Computed values

1. CaCdSeS in P3m1: r2SCAN+rVV10 energy of formation -1.44 eV/atom
2. C14 HfAl₂: DFT-r2SCAN energy of formation -0.52 eV/atom
3. Ti2SnO6 in P-31m: r2SCAN+U+rVV10 energy of formation -2.83 eV/atom
4. Er2Mo3Si4 in P21/c: DFT-r2SCAN energy of formation -0.72 eV/atom
5. LiLa(CN₂)₂ in P2₁/m: r2SCAN+rVV10 energy of formation -0.91 eV/atom
6. Ag₂ZnSnSeS₃ in Cm: r2SCAN+rVV10 energy of formation -0.45 eV/atom
7. BaNiF6 in R-3m: r2SCAN+U energy of formation -2.69 eV/atom
8. GaAlSb₂ in I-42d: r2SCAN+rVV10 energy of formation -0.22 eV/atom
9. BaAl₂Te₄ in P4/nbm: DFT-r2SCAN energy of formation -1.08 eV/atom
10. Li2CuF4 in Pc: DFT-r2SCAN energy of formation -2.58 eV/atom
11. BaLa₇Ti₈Sb₈O₄₈ in C2: r2SCANh energy of formation -2.79 eV/atom
12. V₄C₃ in Cmmm: DFT-r2SCAN energy of formation -0.58 eV/atom
13. SbSe2 in C2/m: optB86b-vdW energy of formation -0.21 eV/atom
14. MgTi₃₅ in P-6m2: DFT (LDA) energy of formation 0.04 eV/atom
15. Tl16Hg7PtTe16 in P1: r2SCAN+rVV10 energy of formation -0.24 eV/atom
16. Mn₂FeSn₃ in Cmmm: DFT-r2SCAN energy of formation -0.02 eV/atom
17. BiScS₃ in R3c: r2SCAN+rVV10 energy of formation -1.29 eV/atom
18. AgIn₃As₂S₂ in P-4m2: HSE06+D3 energy of formation -0.38 eV/atom
19. LaAuTe2 in Pbcm: DFT-r2SCAN energy of formation -1.22 eV/atom
20. Tm₂Co₃Si₅ in C2/c: DFT-r2SCAN energy of formation -0.73 eV/atom
21. Hg4CdTe5 in I-4m2: r2SCAN+rVV10 energy of formation -0.23 eV/atom
22. BaGa₂As₂ in P2₁/c: DFT-r2SCAN energy of formation -0.81 eV/atom
23. CaPd2Cu in I4/mmm: DFT-r2SCAN energy of formation -0.38 eV/atom
24. Cu₁₆OsMo₇O₃₂ in P1: HSEsol energy of formation -1.20 eV/atom